Computed values

When Co3Ir in Pm-3m is calculated with PET-OMat-S (machine-learned potential), the bulk modulus is 113 GPa.
We ran PBE on Zr2SnSiO8 in I-4m2 and found that its lowest optical phonon at the zone centre (negative if imaginary) is 70.52 cm⁻¹, its mean electronic relative permittivity is 4.540, its long-wavelength refractive index (mean over directions) is 2.131 and its birefringence (extraordinary less ordinary index) is 0.116.
When a neutral Si-on-Ge antisite defect (site 3 of 5) in monoclinic Ge$_5$Si in Cm, no. 8 (+1.5% equibiaxial strain in (11$\bar{2}$0) ∥ cubic {110}, supercell size: 24 atoms, μ at the Ge-rich limit) is calculated with PBEsol, the formation energy is -0.11 eV.
When a (0 1 0)-oriented orthorhombic In$_2$O$_3$ surface in Pbcn, no. 60 (slab thickness = 11.2 Å) is calculated with PBE, the ionization potential is 6.37 eV. When In2O3 (Ia-3) is measured, the ionisation energy is 8.15 eV.
We ran PBE on a (11$\bar{2}$0)-oriented rhombohedral Cd$_2$SSe surface in R$\bar{3}$m, no. 166 (slab thickness = 5.9 Å) (remark: doubtful) and found that its density of states within about 0.2 eV of the Fermi level is 0.368 states/eV per atom.
We ran rev-vdW-DF2 on YInN2 in P4/mmm and found that its energy of mixing from YN and InN in the Fm-3m structure is 28.82 meV/atom.
We ran LDA on a substitutional Cu impurity at the Ni site in triclinic Co$_3$Ni$_2$Si$_{10}$ in P$\bar{1}$, no. 2 (1-in-4 replacement) and found that its substitution energy is 1.64 eV.
We ran LDA on a (0 0 1)-oriented orthorhombic NaHg surface in Cmcm, no. 63 (slab thickness = 10.7 Å) and found that its density of states within about 0.2 eV of the Fermi level is 0.382 states/eV per atom.
We ran PBE+U on cubic Cu$_4$OS in P$\bar{4}$3m, no. 215 and found that its hole mass (harmonic mean over directions) is 0.508 m_e.
When monoclinic K$_6$InAs$_3$ in P2$_1$/m, no. 11 is calculated with r2SCAN+D3(BJ)-ATM, the hole mass (harmonic mean over directions) is 1.965 m_e.
When Ti4CrFe2Ni in R3m is calculated with PBE, the volume is 13.3 Å³ per atom.
When a substitutional C impurity at the Ga site (site 2 of 4) in trigonal Ga$_4$Se$_3$S in P3m1, no. 156 (1-in-16 replacement) is calculated with PBE+D3(BJ), the substitution energy is 4.70 eV.
When the (100) surface of LaSi2NbO8 in I-4m2 (3.4 Å film) is calculated with optB88-vdW (remark: doubtful: it includes the strain energy of another functional's geometry), the surface energy is 1.10 J/m².
When a (1 0 0)-oriented tetragonal InGa$_2$P$_3$ surface in I$\bar{4}$m2, no. 119 (slab thickness = 5.9 Å) is calculated with LDA, the electron affinity is 5.17 eV.
When a neutral Te-on-Ta antisite defect in monoclinic ZrTaSe$_2$Te$_2$ in P2/m, no. 10 (24-site supercell, all Δμ = 0 relative to the elemental phases) is calculated with PET-MAD-S 1.6 (machine-learned potential), the formation energy is 2.85 eV.
We ran vdW-DF-C09 on Cu2AlGaSe4 in I-4 and found that its energy of mixing from CuAlSe2 and CuGaSe2 in the I-42d structure is 1.898 meV/atom.